First-principles data

[RPBE//r2SCAN+rVV10] otherwise H-passivated Si(001)-2×1 surface, reaction Si2H6(g) → SiH3* + SiH3* (dissociative adsorption) at the two atoms of one dimer (bare Si and bare Si), 2.36 nm² cell (remark: not checked against measurements): precursor-state adsorption energy before reaction (negative = bound) = 0.14 eV, product energy referenced to the separated reactants = -1.90 eV